{"formula": "Nb2SrBaO6", "sg": "P4/mmm", "xc": "SevenNet-l3i5 (machine-learned potential)", "mean atomic volume [Å3/atom]": 14}
{"formula": "titanium dioxide", "sg": "P4_2/nmc", "case": "with the lattice vectors of ZrO2", "xc": "PET-OMat-S (machine-learned potential)", "wavenumber of the lowest-lying optical phonon at the Brillouin zone centre (negative if imaginary) [cm^-1]": -150.2}